Simulation summary

CuSnO2 (P4mm, No. 99), Ga replacing Cu (Ga_Cu), Ga doping level: 12.5% / LDA / DOS near EF (about ±0.4 eV): 0.246 states/eV per atom
Ga3AlP2As2 (R3m, No. 160) / PBEsol / a-axis length: 3.926 Å / unit-cell edge length c: 38.51 Å / theoretical density: 4.341 g/cc / mean nearest-neighbor separation: 2.385 Å / closest atom–atom distance: 2.352 Å
hafnium monosilicide, (100)-oriented film, thickness ≈ 14 Å / PBEsol / a-axis length: 3.759 Å / unit-cell edge length b: 5.201 Å / mean nearest-neighbor separation: 2.546 Å / geometric thickness (center to center of the outermost atoms): 12.02 Å
tetragonal GeS2 (I-42d), (110) surface, 5.9 Å film / PBEsol / E_surf: 0.61 J m⁻²
ZnCdIn4O8 (F-43m, No. 216) / PBE / electron effective mass: 0.16 mₑ
CsAg3S2 (C2/m, No. 12) / r2SCAN / formation energy per atom: -0.53 eV per atom
ZrSnS2Se2 (P2/m, No. 10), Bi replacing Se (Bi_Se), sublattice concentration 1/8 / PET-OMat-S (machine-learned potential) (remark: doubtful: it includes the strain energy of another functional's geometry) / substitution energy E_sub: 1.32 eV
(10-11)-oriented hexagonal close-packed cadmium surface, t_film = 9.5 Å / PET-MAD-S 1.6 (machine-learned potential) (remark: doubtful: the cells may differ in a second way, such as a distortion that only some of them made, so their differences needn't come from the stated change) / E_surf: 0.52 J m⁻²; vs expt.: Cd (phase not stated): mean surface energy 0.675 J/m² (563 to 573 K)